Computed values

alpha-quartz GeO<sub>2</sub> (P3<sub>1</sub>21, no. 152), Mg<sub>Ge</sub>, ground-state configuration in each charge state / HSE06 (remark: not checked against measurements) / relaxation volume at charge -2, Fermi level at the top of the valence band: 10.0 Å3 / ΔV<sub>rel</sub> (q = -2, E<sub>F</sub> = E<sub>C</sub>): -7.9 Å3 / slope of defect formation energy vs. (001) biaxial tensile strain, charge state -2, Fermi level at VBM: -52 meV/% / rate of change of the formation energy with uniaxial-stress tensile strain along [100], q = -2, Fermi energy at the valence band edge, lowest value over orientations: -29 meV/% / maximum strain derivative of the defect formation energy over orientations, uniaxial tension along [100], charge state -2, Fermi level at the VBM: 0 meV/%
ZrAl (Cmcm, no. 63), one extra Zr atom, kick-out configuration on an Al site / r2SCAN (remark: may depend on the cell's size; another form may be the real one) / relaxation volume V<sub>rel</sub> calculated with a supercell of 192 lattice sites: 28.2 Å3 / nearest defect atom–Al distance: 2.81 Å
monoclinic Ga<sub>2</sub>O<sub>3</sub>, O<sub>i</sub>-In<sub>Ga</sub> pair, ground-state configuration in each charge state / r2SCAN (remark: not checked against measurements) / relaxation volume at charge -2, Fermi level at the top of the valence band: 15.4 Å3 / ΔV<sub>rel</sub> (q = -2, E<sub>F</sub> = E<sub>C</sub>): 1.0 Å3 / slope of defect formation energy vs. (001) biaxial tensile strain, charge state -2, Fermi level at VBM: -207 meV/% / strain sensitivity of the charged-state formation energy at the VBM, q = -2, uniaxial tensile stress along [100], signed per unit tensile strain: 52 meV/%
HfZrO<sub>4</sub> (Pc, no. 7), Ta<sub>Hf</sub>-F<sub>O</sub> pair, ordered alloy, lowest-energy configuration for each charge state / DD-r2SCAN (remark: not checked against measurements) / relaxation volume at charge -2, Fermi level at the top of the valence band: 3.7 Å3 / ΔV<sub>rel</sub> (q = -2, E<sub>F</sub> = E<sub>C</sub>): -0.6 Å3 / slope of defect formation energy vs. (001) biaxial tensile strain, charge state -2, Fermi level at VBM: 3 meV/% / strain sensitivity of the charged-state formation energy at the VBM, q = -2, uniaxial tensile stress along [100], signed per unit tensile strain: 68 meV/%
A-La<sub>2</sub>O<sub>3</sub>, N<sub>O</sub>-Al<sub>La</sub> pair, ground-state configuration in each charge state / r2SCAN (remark: not checked against measurements) / relaxation volume at charge +4, Fermi level at the top of the valence band: 9.9 Å3 / ΔV<sub>rel</sub> (q = +4, E<sub>F</sub> = E<sub>C</sub>): 11.0 Å3
zinc blende ZnS, Na<sub>i</sub>, at the energy minimum of the migration path / PBEsol (remark: not checked against measurements) / relaxation volume at charge +1, Fermi level at the top of the valence band: 16.7 Å3 / ΔV<sub>rel</sub> (q = +1, E<sub>F</sub> = E<sub>C</sub>): 25.4 Å3
monoclinic HfO<sub>2</sub>, F<sub>i</sub>-S<sub>O</sub> pair, ground-state configuration in each charge state / r2SCAN (remark: not checked against measurements) / relaxation volume at charge -1, Fermi level at the top of the valence band: 9.3 Å3 / ΔV<sub>rel</sub> (q = -1, E<sub>F</sub> = E<sub>C</sub>): 8.4 Å3 / slope of defect formation energy vs. (001) biaxial tensile strain, charge state -1, Fermi level at VBM: -222 meV/% / strain sensitivity of the charged-state formation energy at the VBM, q = -1, uniaxial tensile stress along [100], signed per unit tensile strain: -58 meV/%
rock salt MgO, Ti<sub>Mg</sub>-F<sub>O</sub> pair, ground-state configuration in each charge state / HSE06 (remark: not checked against measurements) / relaxation volume at charge +1, Fermi level at the top of the valence band: 5.5 Å3 / ΔV<sub>rel</sub> (q = +1, E<sub>F</sub> = E<sub>C</sub>): 15.8 Å3
baddeleyite (ZrO<sub>2</sub>), Va<sub>O</sub>-Sc<sub>Zr</sub> pair, ground-state configuration in each charge state / DD-r2SCAN (remark: not checked against measurements) / Ω<sub>rel</sub> at q = 0: -1.2 Å3
Ta (Im-3m, no. 229), Va<sub>Ta</sub>-In<sub>Ta</sub> pair, at the energy minimum of the migration path / RPBE (remark: a rival form or path lies close; the same calculation in PBEsol missed its lab check) / relaxation volume: -4.8 Å3
hafnon (HfSiO<sub>4</sub>), Ta<sub>i</sub>, at the energy minimum of the migration path / HSE06 (remark: a rival form or path lies close; not checked against measurements) / relaxation volume at charge +2, Fermi level at the top of the valence band: 14.9 Å3 / ΔV<sub>rel</sub> (q = +2, E<sub>F</sub> = E<sub>C</sub>): 22.8 Å3
IrO2 (P42/mnm), interstitial P, most stable site, P next to 3 O, host Ir displaced off the lattice sites / r2SCAN (remark: rough, from a coarse k-mesh) / relaxation volume: 17.0 Å3
α-Al<sub>2</sub>O<sub>3</sub> (R-3c, no. 167), Ge<sub>Al</sub>-F<sub>O</sub> pair, ground-state configuration in each charge state / HSE06 (remark: the pair may not be bound; not checked against measurements) / relaxation volume at charge +2, Fermi level at the top of the valence band: 4.6 Å3 / ΔV<sub>rel</sub> (q = +2, E<sub>F</sub> = E<sub>C</sub>): 21.0 Å3 / slope of defect formation energy vs. (001) biaxial tensile strain, charge state +2, Fermi level at VBM: 49 meV/% / rate of change of the formation energy with uniaxial-stress tensile strain along [100], q = +2, Fermi energy at the valence band edge, lowest value over orientations: -16 meV/% / maximum strain derivative of the defect formation energy over orientations, uniaxial tension along [100], charge state +2, Fermi level at the VBM: 40 meV/%
α-Ge, Sn<sub>Ge</sub>-P<sub>Ge</sub> pair, ground-state configuration in each charge state / r2SCAN / relaxation volume at charge +1, Fermi level at the top of the valence band: 8.0 Å3 / ΔV<sub>rel</sub> (q = +1, E<sub>F</sub> = E<sub>C</sub>): 15.4 Å3 / slope of defect formation energy vs. (001) biaxial tensile strain, charge state +1, Fermi level at VBM: -46 meV/% / strain sensitivity of the charged-state formation energy at the VBM, q = +1, uniaxial tensile stress along [110], signed per unit tensile strain: -23 meV/%
Pd<sub>2</sub>Al<sub>3</sub> (P-3m1, no. 164), N<sub>i</sub>, forcing a single Pd atom off its regular site / r2SCAN / relaxation volume V<sub>rel</sub> calculated with a supercell of 180 lattice sites: 1.7 Å3 / nearest defect atom–Al distance: 1.86 Å / Bader charge of the N defect atom: -2.50 e
4H-SiC (P63mc), Al on Si's site next to C on Si's site, in its lowest form at each charge / r2SCAN (remark: not checked against measurements) / relaxation volume at charge -1, Fermi level at the top of the valence band: -6.1 Å3 / ΔV<sub>rel</sub> (q = -1, E<sub>F</sub> = E<sub>C</sub>): -6.5 Å3 / slope of defect formation energy vs. (001) biaxial tensile strain, charge state -1, Fermi level at VBM: 184 meV/% / rate of change of the formation energy with uniaxial-stress tensile strain along [100], q = -1, Fermi energy at the valence band edge, lowest value over orientations: 61 meV/% / maximum strain derivative of the defect formation energy over orientations, uniaxial tension along [100], charge state -1, Fermi level at the VBM: 82 meV/%
bixbyite In<sub>2</sub>O<sub>3</sub>, Zn<sub>In</sub>-Mg<sub>In</sub> pair, ground-state configuration in each charge state / DD-r2SCAN (remark: the pair may not be bound; not checked against measurements) / relaxation volume at charge -2, Fermi level at the top of the valence band: -6.0 Å3 / ΔV<sub>rel</sub> (q = -2, E<sub>F</sub> = E<sub>C</sub>): -17.3 Å3 / minimum dE_f/dε over defect orientations for biaxial tensile strain in the (001) plane, q = -2, E<sub>F</sub> at the VBM: 66 meV/% / max. slope of formation energy vs. (001) biaxial tensile strain across orientational variants of the defect, q = -2, E<sub>F</sub> = VBM: 70 meV/% / rate of change of the formation energy with uniaxial-stress tensile strain along [110], q = -2, Fermi energy at the valence band edge, lowest value over orientations: 17 meV/% / maximum strain derivative of the defect formation energy over orientations, uniaxial tension along [110], charge state -2, Fermi level at the VBM: 31 meV/%
α-quartz SiO2 (P3221), C on O's site next to Hf on Si's site, in its lowest form at each charge / DD-r2SCAN (remark: the pair may not be bound; not checked against measurements) / Ω<sub>rel</sub> at q = 0: 31.9 Å3
cubic Sc<sub>2</sub>O<sub>3</sub>, Zr<sub>Sc</sub>-N<sub>O</sub> pair, ground-state configuration in each charge state / r2SCAN (remark: not checked against measurements) / relaxation volume at charge -2, Fermi level at the top of the valence band: 9.7 Å3 / ΔV<sub>rel</sub> (q = -2, E<sub>F</sub> = E<sub>C</sub>): 7.1 Å3 / minimum dE_f/dε over defect orientations for biaxial tensile strain in the (001) plane, q = -2, E<sub>F</sub> at the VBM: -122 meV/% / max. slope of formation energy vs. (001) biaxial tensile strain across orientational variants of the defect, q = -2, E<sub>F</sub> = VBM: -121 meV/% / rate of change of the formation energy with uniaxial-stress tensile strain along [110], q = -2, Fermi energy at the valence band edge, lowest value over orientations: -80 meV/% / maximum strain derivative of the defect formation energy over orientations, uniaxial tension along [110], charge state -2, Fermi level at the VBM: -12 meV/%
wurtzite AlN (P6<sub>3</sub>mc, no. 186), Zr<sub>Al</sub>-Mg<sub>Al</sub> pair, ground-state configuration in each charge state / HSE06 (remark: not checked against measurements) / relaxation volume at charge -1, Fermi level at the top of the valence band: 14.1 Å3 / ΔV<sub>rel</sub> (q = -1, E<sub>F</sub> = E<sub>C</sub>): 7.1 Å3 / slope of defect formation energy vs. (001) biaxial tensile strain, charge state -1, Fermi level at VBM: -507 meV/% / rate of change of the formation energy with uniaxial-stress tensile strain along [100], q = -1, Fermi energy at the valence band edge, lowest value over orientations: -185 meV/% / maximum strain derivative of the defect formation energy over orientations, uniaxial tension along [100], charge state -1, Fermi level at the VBM: -169 meV/%
zinc-blende GaAs (F-43m), Mg on Ga's site next to a vacancy of As, in its lowest form at each charge / HSEsol / relaxation volume at charge -1, Fermi level at the top of the valence band: -17.8 Å3 / ΔV<sub>rel</sub> (q = -1, E<sub>F</sub> = E<sub>C</sub>): -35.5 Å3 / minimum dE_f/dε over defect orientations for biaxial tensile strain in the (001) plane, q = -1, E<sub>F</sub> at the VBM: 62 meV/% / max. slope of formation energy vs. (001) biaxial tensile strain across orientational variants of the defect, q = -1, E<sub>F</sub> = VBM: 166 meV/% / rate of change of the formation energy with uniaxial-stress tensile strain along [110], q = -1, Fermi energy at the valence band edge, lowest value over orientations: 4 meV/% / maximum strain derivative of the defect formation energy over orientations, uniaxial tension along [110], charge state -1, Fermi level at the VBM: 101 meV/%
C (Fd-3m, no. 227), S<sub>C</sub>-S<sub>C</sub> pair, ground-state configuration in each charge state / HSE06 / Ω<sub>rel</sub> at q = 0: 15.3 Å3 / slope of the defect formation energy versus biaxial strain in the (001) plane (tensile positive) for charge state 0: -791 meV/% / dE_f/dε for uniaxial stress ∥ [110] (ε > 0 in tension, q = 0, min. over orientations): -540 meV/% / rate of change of the formation energy with uniaxial-stress tensile strain along [110], q = 0, highest value over orientations: -243 meV/%
c-BN, Mg<sub>B</sub>-Be<sub>B</sub> pair, ground-state configuration in each charge state / HSE06 (remark: the pair may not be bound; not checked against measurements) / relaxation volume at charge -2, Fermi level at the top of the valence band: 13.2 Å3 / ΔV<sub>rel</sub> (q = -2, E<sub>F</sub> = E<sub>C</sub>): 12.2 Å3 / minimum dE_f/dε over defect orientations for biaxial tensile strain in the (001) plane, q = -2, E<sub>F</sub> at the VBM: -538 meV/% / max. slope of formation energy vs. (001) biaxial tensile strain across orientational variants of the defect, q = -2, E<sub>F</sub> = VBM: -485 meV/% / rate of change of the formation energy with uniaxial-stress tensile strain along [110], q = -2, Fermi energy at the valence band edge, lowest value over orientations: -280 meV/% / maximum strain derivative of the defect formation energy over orientations, uniaxial tension along [110], charge state -2, Fermi level at the VBM: -223 meV/%
TiSi<sub>2</sub> (Fddd, no. 70), P on Si's site near Si on Ti's site, lattice parameters ordered a < b < c / r2SCAN (remark: another form has nearly the same energy) / relaxation volume V<sub>rel</sub> calculated with a supercell of 192 lattice sites: 0.6 Å3 / nearest defect atom–Si distance: 2.48 Å / Bader charge of the P defect atom: -1.15 e